Crystal  Symmetry  Functional  Remark  Formation energy [eV per atom]  experiment
In3GaO6  R3, No. 146  GGA-PBEsol  -  -1.7  -
FeB-type TiSi  Pnma  GGA-PBEsol  -  -0.9  formation enthalpy = -0.85 eV/atom (298 K)
WPb2  P6222, No. 180  GGA-PBE  doubtful: it includes the strain energy of another functional's geometry  1.2  -
Y2Sc4AlInN8  P-1, No. 2  LAK  doubtful: it includes the strain energy of another functional's geometry  -1.6  -
NiCu2Au  P2/m, No. 10  PET-OMat-S (machine-learned potential)  -  0.0  -
α-BFO  -  GGA-PBEsol  not the ground state; doubtful: it includes the strain energy of another functional's geometry  -1.2  -
YPt2Si2  P4/nmm, No. 129  PET-MAD-S 1.6 (machine-learned potential)  -  -1.2  -
MgHgO2  P3m1, No. 156  GGA-PBE  doubtful: it includes the strain energy of another functional's geometry  -1.5  -